CoYC (P4$_2$/mmc)
functional: PBEsol+SOC
electronic density of states near the Fermi level (within about 0.2 eV): 0.747 states/eV per atom
largest local spin magnetic moment μ$_{spin}$: 0.399 Bohr magnetons
largest orbital moment magnitude on any atom: 0.013 Bohr magnetons

LaMg$_2$Er (Fm$\bar{3}$m)
functional: DFT-LDA
remark: doubtful
electronic density of states near the Fermi level (within about 0.2 eV): 3.793 states/eV per atom
average band velocity magnitude at E$_F$: 0.912 10⁵ m/s
spin polarization near E$_F$: -70.85 %

MoTa$_5$ (Cmmm), at 12 GPa
functional: r2SCAN-L
electronic density of states near the Fermi level (within about 0.2 eV): 1.083 states/eV per atom

NbHfF$_6$ (Fm$\bar{3}$m)
functional: r2SCAN+SOC
remark: doubtful: a missing or small moment may come from starting with too little spin, or none
electronic density of states near the Fermi level (within about 0.2 eV): 1.272 states/eV per atom

WC-type zirconium monotelluride, +3% uniaxial strain along [1-100]
functional: r²SCAN
remark: doubtful: the average over energy may be far from the value at the Fermi level itself, and can even change the other way
electronic density of states near the Fermi level (within about 0.2 eV): 0.143 states/eV per atom

SrNiO3 (Pm-3m)
functional: HSE
electronic density of states near the Fermi level (within about 0.2 eV): 0.290 states/eV per atom

Au$_2$BaSi (P6$_3$/mmc)
functional: r²SCAN
remark: doubtful: the average over energy may be far from the value at the Fermi level itself, and can even change the other way
electronic density of states near the Fermi level (within about 0.2 eV): 0.403 states/eV per atom

FeSc$_2$C$_2$ (C2/m)
functional: LAK
electronic density of states near the Fermi level (within about 0.2 eV): 0.405 states/eV per atom
spin polarization near E$_F$: -18.04 %
largest local spin magnetic moment μ$_{spin}$: 2.209 Bohr magnetons

CoTaTi (Fmmm)
functional: GGA-PBEsol
electronic density of states near the Fermi level (within about 0.2 eV): 1.151 states/eV per atom

CoMoTaTi (F$\bar{4}$3m)
functional: GGA-PBEsol
electronic density of states near the Fermi level (within about 0.2 eV): 0.577 states/eV per atom
average band velocity magnitude at E$_F$: 3.280 10⁵ m/s
Voigt–Reuss–Hill shear modulus: 100.3 GPa
aggregate Young's modulus Y (VRH): 261.0 GPa
C11: 391.6 GPa
C12: 130.8 GPa

Ga$_2$S$_2$Te (R$\bar{3}$m)
functional: r2SCAN+D3(BJ)
electronic density of states near the Fermi level (within about 0.2 eV): 0.216 states/eV per atom

Pb$_2$TiLiO$_6$ (R3)
functional: LAK
electronic density of states near the Fermi level (within about 0.2 eV): 0.276 states/eV per atom